Simulation summary

Q: What does B3LYP-D4/C-PCM give for the transition state in the aqueous oxidation of the Ge-Si bond of Ge(SiH3)2(OH)-SiH3 (a cluster model of SiGe) by H2SO5 (3 further explicit waters, etchant at 1 mol/L, its parts already together, one-step oxidation; at this point: Ge-O forms, Si-O forms, Ge-Si breaks, O-O breaks and 2 H transfers)?
A: The Ge-Si bond distance (bond to the leaving group) is 2.468 Å, the imaginary frequency magnitude is 367 cm-1, the Ge-O distance (forming bond) is 2.746 Å and the angle between the forming bond and the leaving-group bond is 41 degrees.